PBE gives YPb2 [Cmcm] a theoretical density of 9.59 g cm⁻³, an energy above the convex hull of competing phases of -23 meV/atom, an E_coh of 3.75 eV per atom and a total density of states (TDOS) at EF of 0.57 per eV per atom.

r2SCAN gives LiCaPtSn [F-43m] a theoretical density of 7.80 g cm⁻³, an energy above the convex hull of competing phases of 62 meV/atom, an E_coh of 3.91 eV per atom and a total density of states (TDOS) at EF of 0.45 per eV per atom.

r2SCAN gives Cu2HgSnS4 [I-42m] a theoretical density of 5.59 g cm⁻³, an energy above the convex hull of competing phases of 6 meV/atom, an E_coh of 3.30 eV per atom and a total density of states (TDOS) at EF of 0.00 per eV per atom. In experiments on Cu2HgSnS4 (I-42m), the density is 5.646 g/cm³ (stannite, 300 K, X-ray).

r2SCAN+rVV10 predicts that Ga2O3 [P-3m1] has a theoretical density of 6.05 g cm⁻³, an energy above the convex hull of competing phases of 178 meV/atom and an E_coh of 4.89 eV per atom. In the lab, Ga2O3 (α (corundum type), R-3c) shows a density of 6.4762 g/cm³ (297 K, X-ray density). In the lab, Ga2O3 (β, monoclinic, C2/m) shows a cohesive energy of 4.9031 eV per atom (0 K).

r2SCAN+rVV10 predicts that Ba2SbH [P4/nmm] has a theoretical density of 5.21 g cm⁻³, an energy above the convex hull of competing phases of -46 meV/atom and an E_coh of 3.52 eV per atom.

PBE predicts that Ba2Ce4Rh11 [R-3m] (no spin) has a theoretical density of 9.29 g cm⁻³, an E_coh of 5.47 eV per atom and a total density of states (TDOS) at EF of 1.26 per eV per atom.

r2SCAN gives sodalite-type Ca4Al6O12S [I-43m] a theoretical density of 2.47 g cm⁻³, an energy above the convex hull of competing phases of 11 meV/atom and an E_coh of 6.15 eV per atom.

r2SCAN+rVV10 predicts that Li4SnS4 [I-42m] has a theoretical density of 2.39 g cm⁻³, an energy above the convex hull of competing phases of 112 meV/atom and an E_coh of 3.58 eV per atom. Measurements on Li4SnS4 (orthorhombic, Pnma) find a density of 2.6 g/cm³ (100 K, X-ray density).

r2SCAN+rVV10 gives Li2PdO3 [C2/m] a theoretical density of 5.24 g cm⁻³, an energy above the convex hull of competing phases of -90 meV/atom and an E_coh of 4.19 eV per atom.

r2SCAN predicts that Pt6In2Ga2B [R-3m] has a theoretical density of 13.36 g cm⁻³, an E_coh of 5.09 eV per atom and a total density of states (TDOS) at EF of 0.334 per eV per atom.

r2SCAN gives Ruddlesden-Popper Sr2TiO4 a theoretical density of 5.01 g cm⁻³, an energy above the convex hull of competing phases of -11 meV/atom and an E_coh of 6.15 eV per atom. In experiments on it, the density is 4.7 g/cm³.

r2SCAN predicts that K2Tc3Se6 [C2/c] has a theoretical density of 5.18 g cm⁻³, an energy above the convex hull of competing phases of -131 meV/atom and an E_coh of 4.13 eV per atom.

r2SCAN+rVV10 gives TlGeI3 [Pnma] a theoretical density of 6.09 g cm⁻³, an energy above the convex hull of competing phases of -3 meV/atom and an E_coh of 2.64 eV per atom.

vdW-DF3-opt2 predicts that SrIF [P4/nmm] has a theoretical density of 4.95 g cm⁻³ and an energy above the convex hull of competing phases of -55 meV/atom.

r2SCAN+D4 gives CdCl2 [R-3m] a theoretical density of 4.04 g cm⁻³ and an energy above the convex hull of competing phases of -135 meV/atom. Experiment gives it a density of 4.08 g/cm³ (rhombohedral, 298 K).

r2SCAN gives Nb5Si3 [I4/mcm] a theoretical density of 7.13 g cm⁻³, an energy above the convex hull of competing phases of 44 meV/atom, an E_coh of 6.46 eV per atom and a total density of states (TDOS) at EF of 0.47 per eV per atom. Experiment gives it a density of 7.13 g/cm³ (α, X-ray).

r2SCAN gives NdCuAl3 [I4mm] a theoretical density of 5.08 g cm⁻³, an energy above the convex hull of competing phases of -26 meV/atom and a total density of states (TDOS) at EF of 0.25 per eV per atom.

r2SCAN gives Bi2GeO5 [Cmc2_1] a theoretical density of 8.08 g cm⁻³, an energy above the convex hull of competing phases of 8 meV/atom and an E_coh of 4.36 eV per atom.

r2SCAN gives HAsO2 [Cmm2] a theoretical density of 3.53 g cm⁻³, an energy above the convex hull of competing phases of 35 meV/atom and an E_coh of 3.87 eV per atom.

r2SCAN predicts that K2MgSiTe4 [I-42m] has a theoretical density of 3.99 g cm⁻³ and an E_coh of 3.03 eV per atom.

PBEsol predicts that Ti2W4Al2C5 [P-6m2] has a theoretical density of 10.40 g cm⁻³ and a total density of states (TDOS) at EF of 0.19 per eV per atom.

r2SCAN+rVV10 gives SrBe2S3 [Cmcm] a theoretical density of 3.01 g cm⁻³ and an E_coh of 4.70 eV per atom.

rev-vdW-DF2 gives CaTiBr6 [R3] a theoretical density of 3.84 g cm⁻³.

r2SCAN gives MgBi [R-3m] a theoretical density of 6.65 g cm⁻³, an energy above the convex hull of competing phases of 52 meV/atom, an E_coh of 2.21 eV per atom and a total density of states (TDOS) at EF of 0.16 per eV per atom.